First-principles data

trigonal Sr2MgH6 (space group P-3m1) | DFT-HSE06 | calculated smallest direct gap 4.160 eV
tetragonal VGeBi (space group I4mm) | PET-OMAD-S (machine-learned potential) | lowest optical phonon at the zone centre (negative if imaginary) 75.97 cm⁻¹
3R-WS2, applied [11-20]–[1-100] shear of +2.4% | HSE06+D3 | mean distance to the nearest neighbour 2.381 Å | shortest distance from S to its first shell of neighbours 2.381 Å | longest distance from S to its first shell of neighbours 2.401 Å
CaAuP (space group P63/mmc) | DFT-PBEsol (remark: without LO-TO splitting) | highest zone-center phonon 255 cm⁻¹
YTiNO2 (space group I212121) | MACE-MPA-0 (machine-learned potential) (remark: without LO-TO splitting) | highest zone-center phonon 803 cm⁻¹
tetragonal Cd2AgAlTe4 (space group I-42m) | DFT-PBEsol (remark: doubtful) | mean electronic relative permittivity 9.051 | long-wavelength refractive index (mean over directions) 3.009
TiRuRh2 (space group P4/mmm) | DFT-HSE06 | formation energy -0.6 eV per atom
ZnSnP2 (space group P-4m2), at 8 GPa | DFT-r2SCAN | volume 21 Å³ per atom
YMoO4 (space group C2/c) | OFR2 | density of states within about 0.4 eV of the Fermi level 0.246 states/eV per atom | spin polarisation near the Fermi level 89.69 % | largest spin moment on one atom 0.778 μB
monoclinic Ca2ZrSnN4 (space group P2/m), external pressure of 6 GPa | DFT-r2SCAN (remark: without LO-TO splitting) | highest zone-center phonon 646 cm⁻¹
KLiO (space group I4/mmm) | DFT-PBEsol | elastic constant C33 55.84 GPa | elastic constant C44 5.44 GPa | Poisson's ratio (Hill average) 0.349 | longitudinal speed of sound in a polycrystal 4.932 km/s | transverse speed of sound in a polycrystal 2.374 km/s | elastic Debye temperature 295.6 K
tetragonal PdPt3Zn4 (space group P4/mmm) | DFT (LDA) | volume 14 Å³ per atom
SiC (space group P-6m2), +1% uniaxial strain along [11-20], other dimensions held | ωB97X | calculated band gap 7.1 eV; vs observed: unstrained SiC (4H, P63mc): band gap = 3.27 eV (298 K)
monoclinic SiGeS2 (space group Cm) | HSE06+D3(BJ) | volume 22 Å³ per atom
orthorhombic BSeCl (space group Amm2), +1% [010] uniaxial strain | PET-OMAD-S+D3(BJ) (machine-learned potential) (remark: doubtful: it relaxed to a cell whose proportions differ from the given one's by over 8%) | lowest optical phonon at the zone centre (negative if imaginary) 67.19 cm⁻¹
monoclinic AuCdGaTe3 (space group Cm) | DFT-PBEsol | formation energy -0.2 eV per atom